According to r²SCAN, MgPt2Au (space group P4/mmm) has a density of states at the Fermi level with spin-orbit coupling of 0.59 per eV per atom.

At the r²SCAN level, LaIr4Si2 (space group P42/mnm) shows a density of states at the Fermi level with spin-orbit coupling of 0.43 per eV per atom and an E_coh with spin-orbit coupling of 6.32 eV/atom.

According to r²SCAN, VCrNiPt (space group Pmmm) has a density of states at the Fermi level with spin-orbit coupling of 0.75 per eV per atom and an E_coh with spin-orbit coupling of 4.79 eV/atom.

According to r²SCAN, SrLa2Au3 (space group Cmmm) has a density of states at the Fermi level with spin-orbit coupling of 0.73 per eV per atom.

According to r²SCAN, Hf2Ta2Rh (space group I4/mmm) has a density of states at the Fermi level with spin-orbit coupling of 0.93 per eV per atom and an E_coh with spin-orbit coupling of 6.84 eV/atom.

According to r²SCAN, PdCu2Au6 (space group C2/m) has a density of states at the Fermi level with spin-orbit coupling of 0.32 per eV per atom.

At the r²SCAN level, TaNb2Rh5 (space group Pbam) shows a density of states at the Fermi level with spin-orbit coupling of 0.81 per eV per atom and an E_coh with spin-orbit coupling of 6.32 eV/atom.

At the r²SCAN level, Eu2Au2Sn5 (space group P21/m) shows a density of states at the Fermi level with spin-orbit coupling of 0.55 per eV per atom.

At the r²SCAN level, SrRh6SiSb3 (space group P-6m2) shows a density of states at the Fermi level with spin-orbit coupling of 0.37 per eV per atom.

According to r2SCAN+rVV10, U3ZrSb5 (space group P63/mcm) has a density of states at the Fermi level with spin-orbit coupling of 0.61 per eV per atom.

According to r²SCAN, Ta4NbRu3 (space group P4/mmm) has a density of states at the Fermi level with spin-orbit coupling of 0.51 per eV per atom and an E_coh with spin-orbit coupling of 7.22 eV/atom.

According to r²SCAN, Sc4InBiO (space group Cmcm) has a density of states at the Fermi level with spin-orbit coupling of 0.46 per eV per atom.

At the r²SCAN level, Ra2LaPtO6 (space group Fm-3m) shows a density of states at the Fermi level with spin-orbit coupling of 0.46 per eV per atom.

According to r²SCAN, MnRh4AuGa2 (space group P4/mmm) has a density of states at the Fermi level with spin-orbit coupling of 0.58 per eV per atom.

At the r²SCAN level, La3AuGa3Ge2 (space group P-62m) shows a density of states at the Fermi level with spin-orbit coupling of 0.49 per eV per atom.

According to r2SCAN+rVV10, KBi4S6 (space group Cmcm) has a density of states at the Fermi level with spin-orbit coupling of 0.15 per eV per atom.